Calculated properties

compound, space group, functional, remark, formation energy [eV per atom]
ordered GaP0.75As0.25, #121, PET-OMat-S (machine-learned potential), -, -0.39
ordered Mg0.25Zn0.75S0.5Se0.5, #35, PBEsol+D3, doubtful: it includes the strain energy of another functional's geometry, -0.89
ordered Zr0.5Ti1.5N, #74, DFT (PBEsol), -, -1.43
C5H5N3O, #2, DFT-LDA, doubtful: it includes the strain energy of another functional's geometry, -0.29
PbLaPSe, R3m, RPA@r2SCAN, -, -1.21
PdZrGe, #62, DFT (PBEsol), -, -0.98
ScBi3Sb2Te9, P3m1, SevenNet-l3i5+D3(BJ) (machine-learned potential), -, -0.37
Ni7PdAl4, Pm, MACE-MPA-0 (machine-learned potential), -, -0.53
GaIn2B2N5, #160, PET-OMat-S (machine-learned potential), -, 0.02
PdGeS4, #10, PET-OMAD-S (machine-learned potential), doubtful: it includes the strain energy of another functional's geometry, -0.31
Cs3RhH6, Fm-3m, PET-MAD-S 1.6 (machine-learned potential), -, -0.40
ordered RbSbS0.5Se1.5, #1, MACE-MPA-0 (machine-learned potential), -, -0.72
Sn4AgCo2, #166, r2SCAN meta-GGA, -, 0.08
A15 Cr3Ge, -, AM05, -, -0.19
GaRhMn, #62, HSE06 hybrid DFT, not the ground state; doubtful: it includes the strain energy of another functional's geometry, -0.58
RuZrSi, #189, PET-OMat-S (machine-learned potential), -, -0.93